formula, space group, method, reflectance at 450 nm [%], reflectance at 550 nm [%], reflectance at 633 nm [%], reflectance at 650 nm [%]
PtAu2Sn2Sb2, C2/m, r2SCAN meta-GGA, 68, 66, 66, 66